Task: estimate the SevenNet-l3i5 (machine-learned potential) result for ZnAlGaSe3Te (space group #1).
Answer: volume per atom 26.8 A^3/atom

Q: What does DD-r2SCANH give for Cs2K2Mg4SbAs3 (space group #107) ((001) plane strained biaxially by -1.5%)?
A: The calculated Eg^dir is 2.134 eV.

Q: What does DFT (PBEsol) give for Nb4ZnSiC2 (space group #187)?
A: The volumetric mass density is 7.269 g/cm^3, the average nearest-neighbor distance is 2.312 Å, the lattice parameter along the a axis is 3.163 Å, the lattice constant c is 12.90 Å and the mean distance d_avg of the 12 nearest atoms from the Si site is 2.907 Å.

Q: What does DFT-LDA give for RbPBr6 (space group #12) (remark: without LO-TO splitting)?
A: The highest Γ-point phonon frequency is 360 cm^-1.

Q: What does r2SCAN meta-GGA give for C49 ZrSi2 (-1.5% [100] uniaxial strain)?
A: The lowest optical phonon frequency at Γ (imaginary shown as negative) is 154.3 cm^-1.

Task: estimate the r2SCAN meta-GGA result for La4AlPt3Ge4 (space group #5).
Answer: density of electronic states g(E) within roughly 0.4 eV on either side of the Fermi level 0.596 states/eV per atom, maximum zone-centre vibrational frequency of the computational cell 351.9 cm^-1 and formation energy referenced to the I41md phases of LaAlGe and LaPtGe 11.94 meV atom⁻¹

Q: What does r2SCAN meta-GGA give for SrPb2Bi (space group #123) ((110) plane strained biaxially by +1.6%) (remark: without LO-TO splitting)?
A: The highest Γ-point phonon frequency is 124 cm^-1.

Q: What does r2SCAN meta-GGA give for SnY3C (space group Pm-3m)?
A: The E_f is -0.83 eV per atom.